When ordered Sr0.5Ca0.5Cl2 [No. 123] is calculated with PBEsol+D3 (remark: doubtful: it includes the strain energy of another functional's geometry), the formation energy referenced to the Fm-3m phases of SrCl2 and CaCl2 is 6.934 meV/atom.